At the DFT (r2SCAN) level, RhCu8 (I4/mmm) shows a real part of the dielectric function at 633 nm of -11 and an optical dielectric constant (imaginary part, 633 nm) of 17.

At the DFT (r2SCAN) level, BaAu$_{10}$Al$_{2}$ (#69) shows a real part of the dielectric function at 633 nm of -15 and an optical dielectric constant (imaginary part, 633 nm) of 22.

At the r2SCAN+rVV10 level, Sr$_{2}$YPd$_{3}$Sb$_{4}$ (#115) shows a real part of the dielectric function at 633 nm of 5.9 and an optical dielectric constant (imaginary part, 633 nm) of 8.7.

At the DFT (r2SCAN) level, Ag$_{2}$InAl (#123) shows a real part of the dielectric function at 633 nm of -20 and an optical dielectric constant (imaginary part, 633 nm) of 16.

At the DFT (r2SCAN) level, BaCaLa$_{2}$In$_{4}$ (#166) shows a real part of the dielectric function at 633 nm of -10 and an optical dielectric constant (imaginary part, 633 nm) of 24.

At the DFT (r2SCAN) level, Ta4WMo3 (Pmmm) shows a real part of the dielectric function at 633 nm of -2.9 and an optical dielectric constant (imaginary part, 633 nm) of 16.

According to DFT (r2SCAN), Ti$_{2}$Pd$_{9}$Te (#123) has a real part of the dielectric function at 633 nm of 4.8 and an optical dielectric constant (imaginary part, 633 nm) of 38.

At the DFT (r2SCAN) level, PdAs (#62) shows a real part of the dielectric function at 633 nm of -11 and an optical dielectric constant (imaginary part, 633 nm) of 17.

According to DFT (r2SCAN), Mg4Ag5Au (C2/m) has a real part of the dielectric function at 633 nm of -14 and an optical dielectric constant (imaginary part, 633 nm) of 11.

According to DFT (r2SCAN), Y$_{3}$Ni$_{3}$Ga (#63) has a real part of the dielectric function at 633 nm of -2.8 and an optical dielectric constant (imaginary part, 633 nm) of 17.

At the DFT (r2SCAN) level, LaPd2 (P6/mmm) shows a real part of the dielectric function at 633 nm of 12 and an optical dielectric constant (imaginary part, 633 nm) of 20.

At the DFT (r2SCAN) level, BaRh3Ga2 (P6/mmm) shows a real part of the dielectric function at 633 nm of -3.3 and an optical dielectric constant (imaginary part, 633 nm) of 10.

According to r2SCAN+rVV10, La$_{4}$BiTe$_{7}$ (#115) has a real part of the dielectric function at 633 nm of 6.8 and an optical dielectric constant (imaginary part, 633 nm) of 4.3.

At the DFT (r2SCAN) level, Y$_{2}$Pd$_{3}$GaSn$_{4}$ (#115) shows a real part of the dielectric function at 633 nm of 3.3 and an optical dielectric constant (imaginary part, 633 nm) of 23.

At the r2SCAN+rVV10 level, La$_{2}$YP$_{3}$ (#164) shows a real part of the dielectric function at 633 nm of 8.3 and an optical dielectric constant (imaginary part, 633 nm) of 9.2.

At the DFT (r2SCAN) level, BaAu3 (Pmmm) shows a real part of the dielectric function at 633 nm of -2.0 and an optical dielectric constant (imaginary part, 633 nm) of 15.

At the DFT (r2SCAN) level, Ti$_{4}$NbNi$_{4}$P$_{4}$ (#87) shows a real part of the dielectric function at 633 nm of 3.3 and an optical dielectric constant (imaginary part, 633 nm) of 18.

At the DFT (r2SCAN) level, SrRh6GeAs3 (P-6m2) shows a real part of the dielectric function at 633 nm of 3.8 and an optical dielectric constant (imaginary part, 633 nm) of 22.

At the DFT (r2SCAN) level, L21 MgNi$_{2}$Sb shows a real part of the dielectric function at 633 nm of 13 and an optical dielectric constant (imaginary part, 633 nm) of 28.

At the DFT (r2SCAN) level, CaPt2O4 (P42/mmc) shows a real part of the dielectric function at 633 nm of -1.5 and an optical dielectric constant (imaginary part, 633 nm) of 2.8.

At the DFT (r2SCAN) level, Cu5Zn4Ga (P4/mmm) shows a real part of the dielectric function at 633 nm of -8.0 and an optical dielectric constant (imaginary part, 633 nm) of 8.6.

At the r2SCAN+rVV10 level, Y$_{3}$InSe$_{2}$ (#71) shows a real part of the dielectric function at 633 nm of 1.6 and an optical dielectric constant (imaginary part, 633 nm) of 12.

At the DFT (r2SCAN) level, PaO$_{2}$ (#225) shows a real part of the dielectric function at 633 nm of -0.56 and an optical dielectric constant (imaginary part, 633 nm) of 1.2.

According to DFT (r2SCAN), MgRhAu$_{2}$ (#139) has a real part of the dielectric function at 633 nm of -3.9 and an optical dielectric constant (imaginary part, 633 nm) of 20.

At the DFT (r2SCAN) level, IrSn4 (I41/acd) shows a real part of the dielectric function at 633 nm of 3.4 and an optical dielectric constant (imaginary part, 633 nm) of 29.

At the DFT (r2SCAN) level, La$_{3}$Ir$_{2}$Si$_{4}$ (#12) shows a real part of the dielectric function at 633 nm of 3.5 and an optical dielectric constant (imaginary part, 633 nm) of 18.

At the DFT (r2SCAN) level, Sc$_{2}$Ir$_{3}$In (#164) shows a real part of the dielectric function at 633 nm of -4.5 and an optical dielectric constant (imaginary part, 633 nm) of 18.

According to DFT (r2SCAN), VRh$_{3}$ (#194) has a real part of the dielectric function at 633 nm of -1.0 and an optical dielectric constant (imaginary part, 633 nm) of 77.

According to DFT (r2SCAN), MoCrPt$_{6}$ (#123) has a real part of the dielectric function at 633 nm of -1.8 and an optical dielectric constant (imaginary part, 633 nm) of 30.

According to DFT (r2SCAN), ScZrFeRu (#216) has a real part of the dielectric function at 633 nm of 7.5 and an optical dielectric constant (imaginary part, 633 nm) of 23.

According to DFT (r2SCAN), PdPtZn3 (Cmcm) has a real part of the dielectric function at 633 nm of -9.2 and an optical dielectric constant (imaginary part, 633 nm) of 13.

At the DFT (r2SCAN) level, Ba$_{2}$SrGa$_{2}$Sn$_{2}$ (#71) shows a real part of the dielectric function at 633 nm of 9.8 and an optical dielectric constant (imaginary part, 633 nm) of 16.